Simulation summary

monoclinic SnTaSbO6 (C2); vdW-DF-cx (remark: doubtful: it includes the strain energy of another functional's geometry); energy of mixing from SnSb2O6 and SnTa2O6 in the C2/c structure: -7.383 meV/atom
tetragonal Ta2HfVN4 (P4mm); vdW-DF3-opt2 (remark: doubtful: it includes the strain energy of another functional's geometry); energy of formation: -1.3 eV per atom
PbZnTe2 (P-4m2), on the lattice of HgZnTe2; HISS; theoretical smallest direct gap: 1.148 eV
BaMgSeS (Pmm2); r2SCAN+SOC; energy of mixing from BaMgS2 and BaMgSe2 in the Pmmn structure: 15.45 meV/atom
trigonal Cd5HgS4Se2 (P3m1); DFT-PBEsol; bulk modulus: 57 GPa
tetragonal NbVO5 (P4/nmm); DFT-r2SCAN; energy of formation: -2.7 eV per atom
tetragonal LaGa4 (I4/mmm); DFT (LDA); energy of formation: -0.5 eV per atom
Ti3HfIn2 (P4/mmm); PET-MAD-S 1.6 (machine-learned potential); elastic constant C44: 66.12 GPa; Poisson's ratio (Hill average): 0.276; longitudinal speed of sound in a polycrystal: 4.515 km/s; transverse speed of sound in a polycrystal: 2.510 km/s; elastic Debye temperature: 309.2 K
orthorhombic Ni2Pd7 (Fmmm); MACE-MPA-0 (machine-learned potential); volume: 15 Å³ per atom
tetragonal InAlP2 (P-4m2), at 1 GPa; DFT-PBEsol; lowest optical phonon at the zone centre (negative if imaginary): 58.46 cm⁻¹
tetragonal BaSr2Cu (P4mm); MS2 (remark: doubtful: it includes the strain energy of another functional's geometry); energy of formation: 0.1 eV per atom
tetragonal NbVRu (I4mm); mBEEF; volume: 15 Å³ per atom
Sr4Ga6O12Te (I-43m); DFT-r2SCAN; theoretical smallest direct gap: 2.571 eV
In4AsP3 (Pm-3m), +2% uniaxial strain along [110], other dimensions held; DFT-PBEsol; density of states within about 0.2 eV of the Fermi level: 0.580 states/eV per atom; energy relative to the unstrained cell: 3.149 meV/atom; uniaxial stress, positive in tension: 2.356 GPa
rhombohedral YAuS2 (R-3m); DFT-HSE06; theoretical smallest direct gap: 3.605 eV
tetragonal Y3ScIr4 (P4/mmm); DFT (LDA); density of states within about 0.2 eV of the Fermi level: 0.344 states/eV per atom